r2SCAN run on ZrSiSe [No. 129], isolated In solute atom (remark: it replaces Si) finished: heat of solution ΔH_sol at the solubility limit = 0.89 eV, change in volume on solute incorporation = 8.7 Å³ per solute atom
r2SCAN+rVV10 with HSE06 band edges run on C15H15NSe2 [No. 2], P_N center finished: unpaired electron number in the q = +1 state = 1, unpaired electron number in the q = 0 state = 0.00, unpaired electron number in the q = -1 state = 1
r2SCAN run on CoTi2S4 [No. 12], (001) surface, top layer S, then Ti finished: direction-averaged surface stress (tensile positive) = 0.7 N/m
r2SCAN+rVV10 with HSE06 band edges run on Ag2Ga2Te3Se [No. 5], F_Se center finished: ZPL energy for electron capture by the 0 charge state = 0.85 eV, Franck-Condon shift dFC for capture of an electron by a center of charge 0 = 0.85 eV, mean phonon energy Eph for capture of an electron by the 0 charge state = 15 meV, Huang–Rhys factor (lower bound) for electron capture in the 0 charge state = 58.1, classical activation energy for non-radiative electron capture by a centre of charge 0 = 0.00 eV
r2SCAN run on FeB-type YbCu, (001) surface, top layer YbCu, then YbCu finished: specific surface energy = 1.03 J/m²
r2SCAN with HSE06 band edges run on Cu2MgSiTeSe3 [No. 8], Vac_Te center (remark: further charges may be stable) finished: ZPL energy for electron capture by the +1 charge state = 1.36 eV, Franck-Condon shift dFC for capture of an electron by a center of charge +1 = 0.64 eV, peak emission energy Eem for electron capture at charge +1 (if radiative) = 0.71 eV, free-to-bound emission linewidth at room temperature (electron capture in charge state +1) = 0.45 eV
r2SCAN with HSE06 band edges run on brownmillerite Sr2In2O5, Vac_O center, site 8c at 0.02 0.74 0.24, in the growth that favours it most finished: formation energy with the Fermi level at midgap = -0.20 eV
r2SCAN+U run on Sr2Co(BO3)2 [No. 12], (20-1) surface, top layer O, then B, from the bulk band edges finished: VBM depth below vacuum = 6.54 eV
r2SCAN+rVV10 with HSE06 band edges run on Ga4AlSb5 [No. 160], Vac_Sb center, site 3a at 0 0 0.25 (remark: further charges may be stable) finished: (-1/+1) thermodynamic transition level above the valence band edge = 0.26 eV, (-1/+1) thermodynamic transition level below the conduction band edge = 0.71 eV, (-3/-1) thermodynamic transition level above the valence band edge = 0.33 eV, (-3/-1) thermodynamic transition level below the conduction band edge = 0.63 eV
r2SCAN+rVV10 with HSE06 band edges run on BaTe2F10 [No. 15], H_i center, in the growth that favours it most finished: formation energy with the Fermi level at midgap = 1.38 eV
r2SCAN run on Zr3SnO8 [No. 215], (211) surface, top layer a half-occupied layer of O, then O, ZrSnO (out of ZrSnO2) and 2 Zr, from the bulk band edges finished: VBM depth below vacuum = 7.97 eV
r2SCAN+rVV10 with HSE06 band edges run on Sn2O3 [No. 148] finished: Fermi-level limit for hole doping measured upward from the top of the valence band = 0.37 eV
r2SCAN+rVV10 run on cubic K2SnBr6 [No. 225], (110) surface, top layer a half-occupied layer of Br, then K2SnBr2 finished: direction-averaged surface stress (tensile positive) = 0.0 N/m
r2SCAN run on BaNpO2(PO4)·H2O [No. 14], (110) surface, top layer OH (out of BaO2PH), then H, H (out of NpO3H), O, OH (out of O2H), O (out of BaO), BaO (out of BaO3H), NpO3 (out of NpO3H), Np, P, BaOP (out of BaO2PH) and O finished: outward relaxation of surface O atoms relative to the slab center = -0.02 Å, outward relaxation of surface H atoms relative to the slab center = 0.70 Å
HSE06 run on Ba3Sn2P4 [No. 14], (10-1) surface, top layer Sn, then P, from the bulk band edges finished: VBM depth below vacuum = 4.01 eV
r2SCAN run on Sc8RhPd2 [No. 12], (010) surface, top layer Sc8RhPd2, then Sc8RhPd2 finished: specific surface energy = 1.40 J/m²
DD-RSH-CAM run on La2Zr2O7 [No. 12], Nb_Zr center finished: (0/+1) thermodynamic transition level above the valence band edge = 5.46 eV, (0/+1) thermodynamic transition level below the conduction band edge = 1.74 eV, (-1/0) thermodynamic transition level above the valence band edge = 6.29 eV, (-1/0) thermodynamic transition level below the conduction band edge = 0.91 eV
r2SCAN+rVV10 run on Ag2SnTe2Se [No. 36], (110) surface, top layer SnTeSe, then Ag finished: outward relaxation of surface Se atoms relative to the slab center = 0.20 Å, outward relaxation of surface Te atoms relative to the slab center = 0.10 Å, outward relaxation of surface Sn atoms relative to the slab center = -0.71 Å
r2SCAN run on Ba3In2Al3 [No. 194], (10-11) surface, top layer BaAl, then Ba finished: E_vac − EF = 1.97 eV
r2SCAN run on TiSn2O6 [No. 136], (110) surface, top layer 3 O, then Ti2Sn4O6 finished: outward relaxation of surface O atoms relative to the slab center = 0.02 Å
r2SCAN run on Fe3Rh4Zn [No. 166], (0001) surface, top layer Rh, then Fe and Rh finished: E_vac − EF = 4.46 eV
r2SCAN with HSE06 band edges run on Al3O3N [No. 166], Cr_Al center, site 9d at 0.5 0 0.5, in the growth that favours it most (remark: further charges may be stable) finished: formation energy with the Fermi level at midgap = 0.64 eV
r2SCAN run on lautite (CuAsS) [No. 62], isolated Al solute atom (remark: it replaces As; with a chemical potential of -0.06 eV for the replaced atom) finished: dissolution energy from the elemental solute = -0.49 eV
r2SCAN+rVV10 with HSE06 band edges run on HgBeTe2 [No. 122], Al_Be center, in the growth that favours it most finished: formation energy at the VBM for charge state +1 = -0.50 eV, formation energy at the VBM for charge state 0 = 1.39 eV